Calculated properties

Crystal & Symmetry & Functional & Lowest optical phonon at the zone centre (negative if imaginary) [cm⁻¹] \\
\hline
YScN2 & P4/nmm, #129 & PET-MAD-S 1.6+D3(BJ) (machine-learned potential) & 136.2 \\